Task: estimate the HSE06 hybrid DFT result for a B dopant on a Si site paired with a F dopant on a C site ($\mathrm{B_{Si}}$–$\mathrm{F_{C}}$) in 4H-SiC (No. 186) (4H polytype, charge +1, spin 1/2, on the hexagonal site of Si and the quasi-cubic site of C, about C1 symmetry, nucleus: Si with 4 C at 1.89 to 1.92 Å, 3.11 Å from the atom with the most spin) (remark: this charge is never the stable one; the isotropic part lacks core polarization).
Answer: ²⁹Si a$_{iso}$ -103 MHz and ²⁹Si anisotropic hyperfine parameter b (with A∥ = a + 2b) -0.97 MHz

Task: estimate the r²SCAN on HSE06 geometries result for a substitutional In atom paired with Co at an interstitial site ($\mathrm{In_{Si}}$–$\mathrm{Co_{i}}$) in diamond cubic Si (charge 0, spin 1, about C3v symmetry, nucleus: Si with 3 Si at 2.33 to 2.34 Å, 1 In at 2.59 Å and 1 Co at 2.80 Å, 2.8 Å from the atom with the most spin, mean of 3 alike) (remark: the isotropic part lacks core polarization).
Answer: ²⁹Si a$_{iso}$ -19.3 MHz and ²⁹Si anisotropic hyperfine parameter b (with A∥ = a + 2b) -1.83 MHz